Computed values

We ran r2SCAN with HSE06 band edges on the tantalum interstitial in alpha-silicon nitride (Δμ_i = 0 for all elements, relative to the elemental phases) (remark: a lower state may be missing; not checked against measurements) and found that its formation energy with the Fermi level at midgap is 5.62 eV and its thermodynamically stable charge state at E_F = E_VBM + E_g/2 is 1 e. When the elementary step Ta(NH3)I3* → Ta(NH3)I2* + I* on the N-terminated (10-11) surface of ε-phase TaN is calculated with RPBE//rev-vdW-DF2 (remark: the saddle has no imaginary mode on a rigid slab), the E_a from the adsorbed reactant is 0.01 eV. When B on Si's site next to S on Si's site in diamond cubic Si (Fd-3m) (charge +1, atom: S with 3 Si at 2.33 Å and 1 B at 3.00 Å, part of the defect) is calculated with r2SCAN ΔSCF (remark: such values missed their lab check, which had only other elements; one k-point can split like atoms by about 0.3 eV), the initial-state S 2p binding-energy shift with respect to the S_Si defect with charge 0 is 0.33 eV. We ran B3LYP-D4/C-PCM on the aqueous cleavage of the Hf-O bond of Hf(OH)2F-OHf(OH)3 (a cluster model of HfO2) by acid hydrolysis with H3O⁺ (3 further explicit waters, etchant at 1 mol/L, hydrolysis) (remark: this method missed its lab check; the metal has fewer neighbors than in many solids, so may react far more easily than its film; the metal may hold too few waters; ωB97M-V's barriers on metals are below measured ones; forms with a further bridge, which can be much lower, were left out) and found that its Gibbs free energy increase at 25 °C between the two points that define the ωB97M-V barrier is 53.4 kJ mol⁻¹. When the exit-channel complex of the gas-phase Si(CH3)3(OCH3) + HOSiH2OSiH2OH → Si(CH3)3(OSiH2OSiH2OH) + CH3OH reaction (singlet; second reactant: a molecular model of a pair of neighbouring silanols; surface modeled: silica) is calculated with ωB97X-D3(BJ), the d(H–O) for the bond formed by the reaction is 0.97 Å and the Mayer bond order of the H–O bond formed in the reaction is 0.94. When cation-anion co-doped m-Hf0.5Zr0.5O2 (P21/c), La on 6.25% of cation sites, F on 3.12% of anion sites (σ = 0, single SQS configuration, Hf15Zr15La2O62F2) is calculated with DFT-PBEsol (remark: not checked against measurements), the relative energy (polar Pca2_1 phase = 0) is -38.4 meV per formula unit. When the reaction Hf(OCH3)2* + Cl* + CH3OH(g) → Hf(OCH3)3* + HCl(g) at a top Hf atom (originally bonded to 4 O and 3 Cl) on chlorinated (-111)-oriented slab of monoclinic HfO2 with 9.2 × 10¹⁴ chlorine atoms per cm² (simulation cell with a 1.31 nm² cross-section parallel to the surface) is calculated with ωB97M-V//r2SCAN+rVV10 (remark: not checked against measurements; includes the strain of a crowded layer; may include a rearrangement of the surface), the energy change on ligand uptake is -0.10 eV. When Tl (Fm-3m) is calculated with DFT-PBEsol (remark: the lattice has imaginary phonons at 295 K in one or more functionals), the a-axis lattice constant is 4.839 Å. When the step MoCl5* + H* → MoCl4* + HCl* on Mo5Si3(110) with Si termination is calculated with rev-vdW-DF2 (remark: this method missed its lab check; only an estimate, as no saddle converged; further bonds break past the saddle), the activation energy relative to the separately adsorbed reactants is 2.24 eV. When La/Nb co-substituted Pca2₁ ZrO2 (La on 6.25% of cation sites, Nb on 6.25% of cation sites) (σ = 0, single SQS configuration, Zr28La2Nb2O64) is calculated with r2SCAN+rVV10, the effective coordination number of La is 6.8, the mean bond length of lanthanum atoms is 2.375 Å, the effective coordination number of Zr is 6.7, the mean bond length of zirconium atoms is 2.147 Å, the effective coordination number of Nb is 6.3 and the mean bond length of niobium atoms is 2.039 Å. We ran rev-vdW-DF2 on F in place of one Cu atom 2.1 Å below the Cu(111) surface and found that its height h of F above the top atoms of the bare surface is -2.26 Å, its F displacement from the ideal lattice site is 0.20 Å, its shortest d(F–Cu) is 2.43 Å, its Bader effective charge of F is -0.73 e and its maximum host-atom displacement is 0.04 Å. When the reaction HfCp(NMe2)3 → Hf(C5H5)(NMe2)2* + NMe2* (HfCp(NMe2)3 = (cyclopentadienyl)tris(dimethylamido)hafnium) at a full inhibitor layer of ethanol (bound by EtOH → C2H5O* + ½ H2; 6.7 per nm²), less one molecule per cell, on bare (110) face of tungsten (A = 1.48 nm², P = 10 Pa) is calculated with transition-state theory on r2SCAN+rVV10 (remark: not checked against measurements; a higher saddle may lie on the way; an unconfirmed saddle; the reference layer relaxed to a lower form; with estimated vibrations), the lg(A/s⁻¹) for the forward reaction of the adsorbed reactant, T = 250 °C is 8.2 and the log k (base 10, k in s⁻¹) for the surface reaction from the adsorbed state at 250 °C is -23.2. We ran DFT (LDA) on Lu-substituted m-phase ZrO2 (P21/c) with a Lu cation fraction of 18.8% and a compensating O-vacancy fraction of 4.69% (σ = 0, single SQS configuration, Zr26Lu6O61) (remark: the monoclinic phase is strongly distorted) and found that its tr(ε^S)/3 (static, relative) is 19.1, its ε_min^S (static, smallest principal value) is 17.3, its intermediate principal static dielectric constant at constant strain is 19.3 and its highest principal component of the static clamped-strain permittivity is 20.7. We ran r2SCAN-D4//ωB97X-D3(BJ) on the gas-phase dissociative ionization e⁻ + SnMe2 → SnMe + CH3⁺ + 2 e⁻ (remark: not checked against measurements) and found that its thermodynamic threshold energy at 0 K is 12.31 eV. We ran ωB97X-D3(BJ) on gaseous HfCpBr2 (name: dibromo(cyclopentadienyl)hafnium) and found that its min. Hf-C distance (centre to ligand) is 2.427 Å, its longest Hf–C distance from the central atom to a ligand is 2.486 Å, its centre-to-ligand Hf–Br distance is 2.502 Å, its Br–Hf–Br angle is 116 °, its smallest angle between the Hf–Br and Hf–Cp vectors is 120 ° and its maximum Br–Hf–Cp angle is 124 °. When arsenic at the gallium position in wurtzite gallium nitride (No. 186) (charge 0, atom: As with 3 N at 1.93 Å, part of the defect) is calculated with HSE06 ΔSCF on r2SCAN geometries (remark: such values missed their lab check), the As 3d core-level shift with respect to As_Ga in the +2 charge state is -2.25 eV. We ran one-shot HSE06 on r2SCAN+rVV10 orbitals and geometries on a free-standing (001) film of 6 cation layers cut from β (C2/m) Ga2O3 (indexed on a 12.2 × 3.0 × 5.8 Å cell, 2×1 cell, with 2 HF taken up on each face per 37 Å² cell) (remark: not checked against measurements; sensitive to the arrangement of H; the k-mesh can miss a band edge) and found that its ionisation energy (mean of both faces) is 9.45 eV, its electron affinity averaged over both surfaces is 5.00 eV and its calculated band gap (counting any surface states) is 4.45 eV. We ran ωB97M-V//ωB97X-D3(BJ) on the electron-induced heterolytic cleavage NbO(NH2)2 → Nb(NH2)2⁺ + O⁻ in the gas phase (remark: not checked against measurements; unsure, as CCSD(T) disagrees) and found that its thermodynamic threshold energy at 0 K is 12.59 eV. We ran LAK on Ti3B4 (Immm) (remark: not checked against measurements) and found that its ballistic conductance per unit area across the (001) plane is 0.394 ×10¹⁵ S/m², its ballistic conductance per unit area across the (100) plane is 0.716 ×10¹⁵ S/m², its ballistic conductance per unit area across the (010) plane is 0.414 ×10¹⁵ S/m², its ballistic conductance per unit area across the (110) plane is 0.610 ×10¹⁵ S/m², its ballistic conductance per unit area across the (101) plane is 0.705 ×10¹⁵ S/m² and its ballistic conductance per unit area across the (011) plane is 0.417 ×10¹⁵ S/m². When flat, uncontaminated (111) face of B32 LiAl with Al as the outermost layer (termination whose next layer down is (Li) at a depth of 0.92 Å, minimal surface unit cell) is calculated with DFT (r2SCAN) (remark: not checked against measurements), the electron interband reflection coefficient is 0.08. When the gas-phase reaction Al(CH3CH(CH3)O)(CH3)2 + Si(O)(OSiH3)2 → Al(OSi(OSiH3)2(OCH(CH3)2))(CH3)2 (second reactant: a molecular model of a silanone, which is an Si=O; surface modeled: silica) is calculated with PBE0-D3(BJ)//ωB97X-D3(BJ) (remark: not checked against measurements; the new group bends back onto the metal, which a surface may not allow), the enthalpy change of the reaction at 298 K is -341.4 kJ mol⁻¹. We ran r2SCAN+rVV10 on the reaction HfCp2Me2 → C12H15Hf* + H* (by C-H scission; HfCp2Me2 = bis(cyclopentadienyl)dimethylhafnium) on bare TiSi2(001) in the C54 phase (cell footprint 1.57 nm²) (remark: not checked against measurements; other bonds change too; the slab has a lower form) and found that its reaction energy from the separated reactants to the adsorbed products is -0.89 eV. When the reaction Ir(Me-amd)(CO)* → Ir(Me-amd)* + CO* on Ir(111) (Me-amd: N,N'-dimethylacetamidinate) is calculated with rev-vdW-DF2 (remark: this method missed its lab check), the E_a from the adsorbed reactant is 0.57 eV. When a Cl atom (bonded to Zr; accepting an H bond from O; one of 4 alike) of intact adsorbed ZrCl4 on (111) face of TiN with a full O adlayer, one-third H-capped, occupying the positions of the missing next N layer (coverage = 1.08/nm2) is calculated with PBEsol ΔSCF on r2SCAN+rVV10 geometries (remark: not checked against measurements; an idealized termination), the Cl 2p3/2 binding energy plus the adsorbate-free surface's work function minus the 2p3/2 binding energy of Cl bonded to Zr in gaseous ZrCl4 is -3.91 eV.